| Formula | Case | Functional | Remark | Result |
|---|---|---|---|---|
| 2×1-reconstructed Si(100) slab with both atoms of every dimer singly H-terminated | N atom (in C3H8N; bonded to 2 C, and to Si of the surface) of the adsorbed product of the step Si-H* + Hf(NEtMe)4 → Si-NEtMe* + HfH(NEtMe)3, θ = 0.85 nm⁻² | PBEsol ΔSCF on r²SCAN+rVV10 geometries | not checked against measurements; the product may have lower forms | ΔBE(N 1s) relative to N bonded to 2 C and 1 Hf in Hf(NEtMe)4(g) -0.12 eV |
| non-crystalline HfO2 carrying 6.7 OH per nm² of surface | N atom (bonded to 2 C and Si, and to Hf of the surface) of intact adsorbed SiMe3(NMe2), θ = 0.84 nm⁻² | r²SCAN ΔSCF on r²SCAN+rVV10 geometries | not checked against measurements; one small patch, and a learned potential made the glass | ΔE_B(N 1s) relative to N bound to one Si and 2 C in gaseous (CH3)3SiN(CH3)2 -0.27 eV; initial-state N 1s CLS (ref.: N bonded to 2 C and Si in gas-phase DMATMS) 1.13 eV; final-state (relaxation) part of the N 1s binding-energy shift vs N bound to 2 C and one Si in gaseous (dimethylamino)trimethylsilane -1.40 eV |